{"formula": "(1 1 0)-oriented K2LiGaAs2 surface", "sg": "Cmce", "case": "14.4 Å thin film", "xc": "HISS", "E_vac − E_CBM [eV]": 2.03}
{"formula": "Cd2SiO4", "sg": "Fddd", "case": "(001) surface, 5.9 Å film", "xc": "DFT (r2SCAN)", "E_vac − E_CBM [eV]": 5.14}
{"formula": "(1 0 0)-oriented Li2BaAs2 surface", "sg": "I4/mmm", "case": "11.2 Å thin film", "xc": "TM", "E_vac − E_CBM [eV]": 2.36}
{"formula": "Pb4SnSSe4", "sg": "I4/m", "case": "(100) surface, 9.5 Å film", "xc": "hybrid DFT (HSE06)", "E_vac − E_CBM [eV]": 3.40}
{"formula": "Pt2S3Se", "case": "substitutional Te impurity at the S site (site 1 of 3) in a sheet, 16.7% Te doping", "xc": "hybrid DFT (HSE06)", "remark": "doubtful", "E_vac − E_CBM [eV]": 3.97}
{"formula": "(1 1 0)-oriented ScInZnSe3 surface", "sg": "Cmcm", "case": "3.7 Å thin film", "xc": "HISS", "E_vac − E_CBM [eV]": 3.19}
{"formula": "W2SnS5Te", "sg": "Cm", "case": "2D sheet, 1 monolayer", "xc": "rVV10", "remark": "doubtful", "E_vac − E_CBM [eV]": 5.70}
{"formula": "WMoS2Te2", "case": "neutral W-site vacancy in a sheet, 36-atom supercell", "xc": "DFT-PBEsol", "remark": "doubtful", "E_vac − E_CBM [eV]": 4.23}
{"formula": "CrSeI", "sg": "Pmmn", "case": "sheet, 2 layers", "xc": "r2SCAN+rVV10", "E_vac − E_CBM [eV]": 5.34}
{"formula": "(0 0 1)-oriented SnGe2 surface", "sg": "Imma", "case": "H-terminated 9.0 Å slab", "xc": "HSEsol", "remark": "doubtful: this k-mesh is coarse for a metal", "E_vac − E_CBM [eV]": 3.72}
{"formula": "(1 0 0)-oriented GaAl2PAs2 surface", "sg": "Immm", "case": "3.6 Å thin film", "xc": "hybrid DFT (HSE06)", "remark": "doubtful: this k-mesh is coarse for a metal", "E_vac − E_CBM [eV]": 4.46}
{"formula": "NaSrBi", "case": "(10-10) slab, around 7 Å in thickness, indices relative to the ordered structure's axes, outermost Sr exchanged for Ba", "xc": "PBEsol+D3(BJ)", "E_vac − E_CBM [eV]": 2.47}
{"formula": "NbSe2Cl2", "sg": "P-1", "case": "2D sheet, 1 monolayer", "xc": "DFT (LDA)", "E_vac − E_CBM [eV]": 4.34}
{"formula": "ScInS3", "case": "2D sheet", "xc": "TASK", "E_vac − E_CBM [eV]": 4.00}
{"formula": "(1 1 0)-oriented InGa2As3 surface", "sg": "C2221", "case": "5.5 Å thin film", "xc": "DFT-PBEsol", "E_vac − E_CBM [eV]": 3.68}
{"formula": "(0 0 1)-oriented CsBeF3 surface", "sg": "P212121", "case": "6.5 Å thin film", "xc": "hybrid DFT (HSE06)", "E_vac − E_CBM [eV]": 0.54}